First-principles data

gaseous MoCl5(SH), name: pentachloro(sulfanyl)molybdenum by CCSD(T)//ωB97X-D3(BJ) (remark: not checked against measurements) → IP_vert 10.22 eV, adiabatic ionization energy (rearranged cation) 8.05 eV, vertical electron affinity (VEA) 4.06 eV, adiabatic electron affinity 4.52 eV
gaseous SnEt2Cl2, name: dichlorodiethyltin by CCSD(T)//ωB97X-D3(BJ) (remark: not checked against measurements) → IP_vert 9.93 eV, adiabatic IE 9.21 eV, adiabatic electron affinity 1.07 eV, VDE of the anion 2.74 eV
gaseous Sn(iPr)(NMe2), name: (dimethylamido)(isopropyl)tin by CCSD(T)//ωB97X-D3(BJ) (remark: not checked against measurements) → IP_vert 7.65 eV, adiabatic IE 7.31 eV, vertical electron affinity (VEA) 0.30 eV, adiabatic electron affinity 0.57 eV, VDE of the anion 0.83 eV
gaseous AsMe2(SiMe3), name: dimethyl(trimethylsilyl)arsine by PBE0-D3(BJ)//ωB97X-D3(BJ) (remark: not checked against measurements) → IP_vert 7.90 eV, adiabatic IE 7.20 eV
gaseous La(OEt)3, name: triethoxolanthanum by PBE0-D3(BJ)//ωB97X-D3(BJ) (remark: not checked against measurements) → IP_vert 8.42 eV, adiabatic IE 7.92 eV, vertical electron affinity (VEA) 0.43 eV, adiabatic electron affinity 0.51 eV, VDE of the anion 0.64 eV
gaseous BMe2(OPh), name: dimethyl(phenoxy)borane by PBE0-D3(BJ)//ωB97X-D3(BJ) (remark: not checked against measurements) → IP_vert 8.69 eV, adiabatic IE 8.17 eV
gaseous Fe(CO)3(py), name: tricarbonyl(pyridine)iron by B2GP-PLYP-D3(BJ)//ωB97X-D3(BJ) (remark: not checked against measurements; spin-contaminated) → IP_vert 6.50 eV, vertical electron affinity (VEA) 0.25 eV, adiabatic electron affinity 0.63 eV, VDE of the anion 0.66 eV
gaseous SbCl3(PMe3), name: trichloro(trimethylphosphine)antimony by CCSD(T)//ωB97X-D3(BJ) (remark: not checked against measurements) → IP_vert 8.77 eV, adiabatic ionization energy (AIE) with the cation as a loose complex of fragments 7.75 eV, adiabatic electron affinity 1.45 eV, VDE of the anion 2.53 eV